Computed values

| Formula | Symmetry | System | Theory | Remark | Result |
|---|---|---|---|---|---|
| zinc-blende GaP | F-43m | Au on Ga's site, charge +1, spin 3/2, about Td symmetry, nucleus: Ga with 4 P at 2.36 Å, 9.44 Å from the atom with the most spin, mean of 4 alike | PBEsol on HSE06 geometries | the ground state is unsure; a mean over unlike nuclei or directions; not a gapped ground state in this method | net unpaired spin inside the atomic Voronoi polyhedron 0.001 electrons |
| monoclinic HfO2 | P21/c | S on O's site next to W on Hf's site, charge -1, spin 3/2, on the O site with 3 Hf at a mean 2.08 Å, about C1 symmetry, nucleus: W with 5 O at 2.02 to 2.20 Å and 1 S at 2.29 Å, part of the defect and with the most spin | PBEsol on HSE06 geometries | - | net unpaired spin inside the atomic Voronoi polyhedron 1.988 electrons |
| 4H-SiC | - | complex of Si-site Ga and the H interstitial, 4H polytype, charge -1, spin 1/2, on the quasi-cubic site of Si, about Cs symmetry, nucleus: Si with 4 C at 1.88 to 1.89 Å, 3.97 Å from the atom with the most spin | DD-PBE0 on HSE06 geometries | this charge is never the stable one | net unpaired spin inside the atomic Voronoi polyhedron 0.016 electrons |
| α-quartz SiO2 | P3221 | Ir interstitial, charge 0, spin 1/2, about C1 symmetry, nucleus: Si with 4 O at 1.61 to 1.63 Å, 2.67 Å from the atom with the most spin | DFT-HSE06 | - | net unpaired spin inside the atomic Voronoi polyhedron -0.001 electrons |
| alpha-Al2O3 | - | Ag interstitial, charge +2, spin 1/2, about Ci symmetry, nucleus: Ag with 6 O at 2.07 to 2.18 Å and 2 Al at 2.30 Å, part of the defect and with the most spin | DFT-HSE06 | - | net unpaired spin inside the atomic Voronoi polyhedron 0.464 electrons; net s-electron spin within the atom's projector augmented-wave sphere -0.006 electrons; net p-electron spin within the atom's projector augmented-wave sphere -0.007 electrons; d-projected spin magnetization within the atom's PAW sphere 0.488 electrons |
| diamond cubic Si | - | complex of a substitutional Au atom and a substitutional Sn atom, charge 0, spin 1/2, about Cs symmetry, nucleus: Si with 3 Si at 2.32 to 2.36 Å and 1 Au at 2.36 Å, 4.13 Å from the atom with the most spin | DD-PBE0 on HSE06 geometries | - | net unpaired spin inside the atomic Voronoi polyhedron 0.004 electrons |
| alpha-Ge | - | N–vacancy pair, at the measured lattice, charge 0, spin 1/2, about Cs symmetry, nucleus: Ge with 4 Ge at 2.44 to 2.47 Å, 4.17 Å from the atom with the most spin, mean of 2 alike | r²SCAN on HSE06 geometries | probably depends on the cell's size; sensitive to the k-mesh | net unpaired spin inside the atomic Voronoi polyhedron 0.037 electrons |
| zinc-blende Si0.5Ge0.5 | - | complex of Ge-site P and the O interstitial, an ordered alloy, charge 0, spin 1/2, about Cs symmetry, nucleus: Ge with 4 Si at 2.40 to 2.41 Å, 7.86 Å from the atom with the most spin, mean of 4 alike | DD-PBE0 on HSE06 geometries | this charge is never the stable one; probably depends on the cell's size; sensitive to the k-mesh | net unpaired spin inside the atomic Voronoi polyhedron 0.009 electrons |